Computed values

## Hf2Mn3Ir (R-3m, no. 166), FM configuration
LDA results
remark: doubtful
average volume per atom: 13.8 Å^3/atom

## Sc2Ru4GaSn (P4/mmm, no. 123)
PET-MAD-S 1.6 (machine-learned potential) results
E_f: -0.53 eV per atom

## ordered AlP0.5As0.5 (R3m, no. 160), -1.6% (10-10) biaxial strain
HSE06 results
theoretical E_g (direct): 2.890 eV
ΔE vs. the undeformed cell: 6.052 meV atom⁻¹
average of the two in-plane principal stresses (tension taken as positive): -2.803 GPa

## Li2HgSiSe4 (I-42m)
WC results
E_f: -0.77 eV per atom

## Mg2CuAs2O8 (P-1, no. 2)
PBEsol results
average volume per atom: 12.0 Å^3/atom

## Ga7P5Sb2 (R3m, no. 160)
GFN1-xTB (tight binding) results
lowest zone-center optical phonon frequency (negative if imaginary): 23.18 cm^-1

## Nb4Fe5Ge (P4/mmm, no. 123)
MACE-MPA-0 (machine-learned potential) results
elastic stiffness c44: 74.48 GPa
Poisson's ratio from the Hill-averaged bulk and shear moduli: 0.346
longitudinal sound speed in the polycrystalline material: 5.541 km s⁻¹
aggregate shear-wave velocity V_S: 2.690 km s⁻¹
Debye temperature derived from elastic moduli: 373.0 K

## MgZnTe2O8 (P2)
PBEsol results
E_f: -1.47 eV per atom